α-aluminium oxide [R-3c], point defect H_{O}, direction-averaged, q = +1, n_def = 1e20 cm⁻³, carrier-phonon scattering not included by r²SCAN + T-matrix and Boltzmann transport (remark: this method missed its lab check on dopants that give free carriers; the defect's scattering is probably a little low) => lattice thermal conductivity κ_L at 200 K 65.7 W/(m·K), lattice thermal conductivity κ_L at 400 K 25.3 W/(m·K), lattice thermal conductivity κ_L at 600 K 16.4 W/(m·K)
a-SiO2 with an OH site density of 4.1 sites/nm², reaction O-H* + Mo(NtBu)2(NMe2)2 → O-Mo(NtBu)2(NMe2)* + HNMe2 (Mo(NtBu)2(NMe2)2 = bis(tert-butylimido)bis(dimethylamido)molybdenum) at a full inhibitor layer of acetic acid (bound by AcOH + OH* → C2H3O2* + H2O; 3.4 per nm²), less one molecule per cell,, 1.45 nm² supercell, gas pressure 10 Pa by transition-state theory on optB88-vdW//r²SCAN+rVV10 (remark: not checked against measurements; an unconfirmed saddle; one patch of a glass that a learned potential made; the separated products may be too high; the slab has a lower form; with estimated vibrations) => lg(r_net / s⁻¹) per site, competing pathways excluded, T = 150 °C 4.2, lg(r_net / s⁻¹) per site, competing pathways excluded, T = 250 °C 4.1, lg(r_net / s⁻¹) per site, competing pathways excluded, T = 350 °C 4.1
p(2×2) asymmetric-dimer reconstruction of clean Si(100), C atom (bonded to 3 H and C; one of 3 alike) of intact adsorbed tBuNH2, areal coverage of 0.85 per square nanometer by HSE06 ΔSCF on r²SCAN+rVV10 geometries => carbon 1s ionisation energy referred to the adsorbate-free surface's vacuum level after calibration against a single measured line 290.23 eV
interstitial Al in organosilicate glass (SiCOH) with CH2 making up a quarter of the inter-silicon bridges, charge 0 e, most stable site in each amorphous cell, cell-averaged by HSE06 on r²SCAN geometries (remark: not checked against measurements; the glass is a bond-switching model) => solution energy relative to an isolated Al atom -1.20 eV
a single Ir adatom at an A step (with a square microfacet), with Ge in every second site of its edge, of Ir(111) by RPBE (remark: the adatom is metastable, as it's lower once it enters or rearranges the surface; the added element's arrangement is assumed) => adsorption energy difference between the foot of the step and the terrace (step minus terrace, negative if the step is favored) -1.268 eV
cubic Y2O3 [Ia-3], N on O's site, charge 0, spin 1/2, about C1 symmetry, nucleus: O with 4 Y at 2.26 to 2.33 Å, 3.04 Å from the atom with the most spin by PBEsol on HSE06 geometries => ¹⁷O A_iso -8.12 MHz, anisotropic part b of the ¹⁷O hyperfine interaction (A∥ = a_iso + 2b) -6.81 MHz, ¹⁷O quadrupole coupling constant 0.79 MHz, net spin within the atom's Voronoi cell 0.043 electrons
amorphous InGaZnO4 surface bearing 6.9 OH groups per nm², reaction O-SiH2I* + H2O → O-SiH2(OH)* + HI (co-reactant's ligand exchange; following O-H* + SiH2I2 → O-SiH2I* + HI; the grafted Si is bonded to one O of the surface), 1.16 nm² supercell by transition-state theory on rev-vdW-DF2//r²SCAN+rVV10 (remark: r2SCAN+rVV10 missed its lab check on barriers; a higher saddle may lie on the way; a lower path may exist; one patch of a glass that a learned potential made; the products lie above the transition state) => common logarithm of the barrier-crossing frequency per free site, in s⁻¹, from the gas at 1 Torr and 200 °C 0.6, common logarithm of the barrier-crossing frequency per free site, in s⁻¹, from the gas at 1 Torr and 300 °C 0.6, common logarithm of the barrier-crossing frequency per free site, in s⁻¹, from the gas at 1 Torr and 400 °C 0.7, base-10 logarithm of the rate constant (s⁻¹) at 100 °C, with an intermediate as the initial state 1.8, base-10 logarithm of the rate constant (s⁻¹) at 200 °C, with an intermediate as the initial state 4.2, base-10 logarithm of the rate constant (s⁻¹) at 300 °C, with an intermediate as the initial state 5.9
Ru(acac)3 adsorbed on the clean W(110) surface, coverage 0.67 per nm², reacted: split into RuC10H14O4 (on W) and C5H7O2 (on W), 2 Ru-O bonds opened by rev-vdW-DF2 (remark: the same calculation in r2SCAN+rVV10 missed its lab check; other products may be lower) => ΔE_ads, reactive, from the gas phase (exothermic < 0) -6.63 eV
one F atom replacing one O atom in amorphous In-Zn oxide (In:Zn atomic ratio 1:1), host O site with Zn/In/In/Zn neighbours originally at 1.96/2.09/2.14/2.22 Å by DD-PBE0 (remark: a learned potential made the glass; not checked against measurements; one site in one model; includes a lasting rearrangement of the glass) => transition level ε(+1/-1) measured down from the CBM -0.99 eV
amorphous In-Ga mixed oxide with a molar In-to-Ga ratio of 3:1, O atom (of a hydroxyl; neighbours In at 2.12 Å (which has 5 O), In at 2.28 Å (6 O), In at 2.30 Å (6 O); H at 0.987 Å; 0.99 Å from the defect) at interstitial H (charge +1; as a hydroxyl; nearest metals In at 2.4 Å, Ga at 2.7 Å, In at 2.7 Å, In at 2.8 Å and In at 2.9 Å) by LAK ΔSCF on r²SCAN geometries (remark: a learned potential made the glass; without the cell's charged background, about 0.2 eV higher per unit of positive charge) => E_B(O 1s) − ⟨E_B(O 1s, defect-free film)⟩ 1.75 eV
gas-phase ion-pair formation e⁻ + MoCp2Br2 → MoCpBr2⁺ + Cp⁻ + e⁻ by ωB97M-V//ωB97X-D3(BJ) (remark: not checked against measurements) => thermodynamic energy threshold E_thr at 0 K 8.23 eV
gas-phase reaction SiH(NMe2)3 + H2O → SiH(NMe2)2(OH) + HNMe2 by ωB97M-V//PBE0-D3(BJ) (remark: not checked against measurements) => molar enthalpy of reaction, Δ_rH_m, at 298 K -40.3 kJ mol⁻¹, free energy change ΔG for the reaction at 298 K, 1 bar -50 kJ mol⁻¹, free energy change ΔG for the reaction at 500 K, 1 bar -57 kJ mol⁻¹, free energy change ΔG for the reaction at 700 K, 1 bar -65 kJ mol⁻¹
Si(001)-(2×1):Cl with a single Ge atom directly beneath the reaction site, reaction H(g) + Cl* → HCl(g) (abstraction by a radical) at a surface Si atom, 2.36 nm² supercell by transition-state theory on HSE06-D3(BJ)//r²SCAN+rVV10 with a ωB97M-V cluster correction (remark: r2SCAN+rVV10 missed its lab check on barriers) => common logarithm of the barrier-crossing frequency per free site, in s⁻¹, from the gas at 1 Torr and 400 °C 1.8, common logarithm of the barrier-crossing frequency per free site, in s⁻¹, from the gas at 1 Torr and 600 °C 2.8, common logarithm of the barrier-crossing frequency per free site, in s⁻¹, from the gas at 1 Torr and 800 °C 3.4, common logarithm of the barrier-crossing frequency per free site, in s⁻¹, from the gas at 1 Torr and 1000 °C 3.8
tellurobismuthite (bismuth(III) telluride), point defect As_{i} by r²SCAN+rVV10 => As–Te nearest-neighbour bond length for charge -1 2.53 Å
Al in place of one Ti atom 0.2 Å below the Si/Ti-terminated Ti5Si3(0001) surface by r²SCAN+rVV10 on rescaled rev-vdW-DF2 geometries (remark: the same calculation in rev-vdW-DF2 missed its lab check on pure metals; the slab may have a lower magnetic state) => energy to replace one titanium atom with aluminum using the elemental solids as reservoirs 0.19 eV
amorphous mixed oxide of indium, gallium and zinc in the atomic proportions 1:3:2, Zn atom (bonded to 4 O; 3.89 Å from the defect) at an O vacancy (charge 0; the missing O was bonded to 2 Ga and 1 Zn; nearest metals Ga at 1.6 Å, Ga at 1.7 Å, Zn at 1.8 Å, Ga at 3.7 Å and Zn at 3.9 Å) by LAK on r²SCAN geometries (remark: such values missed their lab check; a learned potential made the glass) => C_Q(⁶⁷Zn) -13.4 MHz
Re2N [P63/mmc], r2SCAN structure by r²SCAN+SOC + Boltzmann transport with a constant mean free path (remark: the same calculation in r2SCAN missed its lab check) => effective carrier density derived from the magnitude of the averaged Hall coefficient at 295 K 4.65 ×10²² cm⁻³, Hall mobility μ_H at 295 K per nanometer of mean free path 1.20 cm² V⁻¹ s⁻¹
4H-carborundum [P6_3mc], N_{C}-F_{C} complex, ground-state structure at each charge state q by HSE06 (remark: the pair may not be bound; not checked against measurements) => lowest principal elastic dipole moment at charge +2 and E_F = E_v (positive sign: defect expands the lattice) -7.6 eV, intermediate principal value of the elastic dipole tensor (positive = expansive) for charge state +2, Fermi level at the VBM -0.7 eV, largest principal value of the elastic dipole tensor in charge state +2 with the Fermi level at the VBM (positive for lattice expansion) 15.2 eV
an adatom of Li on free-standing monolayer InSe by rev-vdW-DF2 (remark: depends on the cell's size; not checked against measurements) => E_form (neutral, bcc Li reference) -0.57 eV
AlHCp adsorbed on Al/Sc-terminated Al3Sc(111) by rev-vdW-DF2 => net Bader charge of the adsorbate -0.18 e, ΔΦ_ads at an area of 1.16 nm² per adsorbate -0.52 eV, highest harmonic vibrational frequency of the adsorbate 3156 cm-1
reaction Ru(CF3C(O)CC(CF3)O)(hfac)(CO)2* → Ru(hfac)(CO)2* + CF3C(O)CC(CF3)O* on Ru(0001), hfac: hexafluoroacetylacetonate by rev-vdW-DF2 (remark: close to its periodic image, so may depend on the cell's size) => transition-state Ru–O bond length for the bond being broken 3.07 Å, TS imaginary mode frequency with a frozen slab (absolute value) 42 cm-1, net QTAIM charge on the adsorbate in the transition state -2.35 e, ΔZPE‡ (forward) 0.00 eV
dissociation of adsorbed SiF3 into SiF2* and F* on Si-terminated NbSi2(10-12) by rev-vdW-DF2 => transition-state Si–F bond length for the bond being broken 2.23 Å, TS imaginary mode frequency with a frozen slab (absolute value) 48 cm-1, net QTAIM charge on the adsorbate in the transition state -0.85 e, ΔZPE‡ (forward) -0.03 eV
elementary step Al(iPr-MeAMD)Cl2* → AlCl2* + iPr-MeAMD* over NiAl(110) with mixed Al/Ni termination, iPr-amd: N,N'-diisopropylacetamidinate by rev-vdW-DF2 (remark: this method puts whole depositions too far uphill) => reaction energy with each species adsorbed separately 0.17 eV
boron subphosphide (B6P) [R-3m] by optB88-vdW//rev-vdW-DF2 (remark: not checked against measurements) => free energy of formation from the elements (α-rhombohedral boron + black phosphorus) at 200 °C, harmonic approximation -0.295 eV atom⁻¹, free energy of formation from the elements (α-rhombohedral boron + black phosphorus) at 300 °C, harmonic approximation -0.293 eV atom⁻¹, free energy of formation from the elements (α-rhombohedral boron + black phosphorus) at 400 °C, harmonic approximation -0.290 eV atom⁻¹